Compound  Symmetry  Case  Method  Result
HgAl$_{5}$Nb$_{6}$Hf$_{3}$  Pmc2$_{1}$, No. 26  dopants far apart  optB88-vdW  DOS within ~0.4 eV of E$_{F}$ 0.755 states/eV per atom
HfTaC2  P3m1  Nb substituting for Hf (site 1 of 3), 1 in 9  AM05  DOS within ~0.4 eV of E$_{F}$ 0.264 states/eV per atom
Ga$_{4}$InIrY  P4/mmm, No. 123  -  mBEEF  DOS within ~0.4 eV of E$_{F}$ 0.287 states/eV per atom
AlIn$_{7}$Ba$_{2}$  C222, No. 21  substitutional lead on the indium site (Pb$_\text{In}$) (site 1 of 5), substituted fraction x = 1/21  MVS  DOS within ~0.4 eV of E$_{F}$ 0.248 states/eV per atom
HfCu2  P6/mmm  Au substituting for Cu, 1 in 24  HISS  DOS within ~0.4 eV of E$_{F}$ 0.384 states/eV per atom
Zn$_{2}$PdMg$_{4}$  R$\bar{3}$m, No. 166  substitutional manganese on the magnesium site (Mn$_\text{Mg}$) (7-fold site), substituted fraction x = 1/16  r2SCAN meta-GGA  DOS within ~0.4 eV of E$_{F}$ 0.330 states/eV per atom; spin polarisation near the Fermi level -7.36 %; cell spin magnetic moment 4.186 μ_B; largest local magnetic moment (spin contribution) 4.210 μ_B
AuLa$_{2}$Sb$_{4}$  P$\bar{4}$m2, No. 115  -  DFT (PBEsol)  DOS within ~0.4 eV of E$_{F}$ 0.463 states/eV per atom; VRH shear modulus G 32.58 GPa; polycrystalline Young's modulus (Hill) 84.37 GPa; C$_{11}$ 112.2 GPa; C$_{12}$ 62.97 GPa; C$_{13}$ 47.30 GPa
V5S8  C2/m  I substituting for S (site 2 of 3), 1 in 16  DFT (PBEsol)  DOS within ~0.4 eV of E$_{F}$ 0.620 states/eV per atom; spin polarisation near the Fermi level 15.13 %; cell spin magnetic moment 3.09 μ_B; largest local magnetic moment (spin contribution) 1.364 μ_B
Cu$_{6}$Au$_{5}$Ni  Cmmm, No. 65  -  DFT (PBEsol)  DOS within ~0.4 eV of E$_{F}$ 0.335 states/eV per atom
AlInTiHf  P4mm, No. 99  substitutional zirconium on the hafnium site (Zr$_\text{Hf}$), substituted fraction x = 1/8  SG4  DOS within ~0.4 eV of E$_{F}$ 0.761 states/eV per atom
Al$_{9}$CuAgPt  P4mm, No. 99  -  HSE06 hybrid DFT  DOS within ~0.4 eV of E$_{F}$ 0.258 states/eV per atom
Pt4Cu3AgBi8  P-3m1  -  SOGGA  DOS within ~0.4 eV of E$_{F}$ 0.403 states/eV per atom; mixing enthalpy with respect to P$\bar{3}$m1 PtAgBi$_{2}$ and P$\bar{3}$m1 PtCuBi$_{2}$ 10.97 meV per atom
Cu$_{2}$Ti$_{3}$O  P4$_{1}$32, No. 213  neutral vacant copper site (Va$_\text{Cu}$), 24-atom supercell  r2SCAN meta-GGA  DOS within ~0.4 eV of E$_{F}$ 0.918 states/eV per atom
SnAuSb  P3m1, No. 156  neutral tin-on-gold antisite defect (Sn$_\text{Au}$), 27-atom supercell  AM05  DOS within ~0.4 eV of E$_{F}$ 0.509 states/eV per atom
Ni$_{3}$W  Pm$\bar{3}$n, No. 223  substitutional platinum on the nickel site (Pt$_\text{Ni}$), doped with 16.7% platinum  r2SCAN meta-GGA  DOS within ~0.4 eV of E$_{F}$ 0.385 states/eV per atom
Hf$_{8}$C$_{4}$N  R$\bar{3}$m, No. 166  substitutional zirconium on the hafnium site (Zr$_\text{Hf}$) (3-fold site), substituted fraction x = 1/16  r2SCAN meta-GGA  DOS within ~0.4 eV of E$_{F}$ 0.341 states/eV per atom